Calculated properties

orthorhombic calcium titanate (010)/cubic antiperovskite K₃OI(100) / r2SCAN+rVV10 / work of interfacial separation: 2.36 J/m² / smallest cross-interface atomic separation: 1.84 angstrom / interface dipole barrier: 3.97 eV
lead(001) deposited on magnesium fluoride (100) (rutile structure) / r2SCAN+rVV10 / interface spacing: 2.91 angstrom
tantalum disilicide/CdZnTe₂(110) / r2SCAN with HSE06 band edges (remark: this method failed a lab check: a barrier's change between two contacts on one III–V crystal; this method failed a lab check: a barrier's change between two nitrides or other such compounds on Si or Ge) / barrier height ΦBn: 0.427 eV / barrier height ΦBp: 1.05 eV
body-centered cubic vanadium(110) on cubic indium phosphide (110) / r2SCAN+rVV10 with HSE06 band edges (remark: this method failed a lab check: a barrier's change between two metals on one substrate) / barrier height ΦBn: 0.0869 eV / barrier height ΦBp: 1.30 eV
R-3c AlF3(10-14) on F-43m BeS(110) / r2SCAN+rVV10 with HSE06 band edges / VBO (film − the substrate): -5.10 eV / CBO (film − the substrate): 1.57 eV
hexagonal yttrium disilicide (10-11) on tetragonal barium triselenide (101) / r2SCAN+rVV10 with HSE06 band edges (remark: this method failed a lab check: a barrier's change between two metals on one substrate) / barrier height ΦBn: 0.481 eV / barrier height ΦBp: 1.38 eV
tetragonal SrNb₄O₆(001)/tetragonal titanium trialuminide (001) / r2SCAN+rVV10 / work of interfacial separation: 1.84 J/m² / smallest cross-interface atomic separation: 1.99 angstrom / ΔΦ (film relative to the substrate): -1.14 eV
hexagonal scandium diboride (11-20)/orthorhombic Y₃GaO₆(110) / r2SCAN+rVV10 / smallest cross-interface atomic separation: 1.47 angstrom / interface dipole barrier: 1.78 eV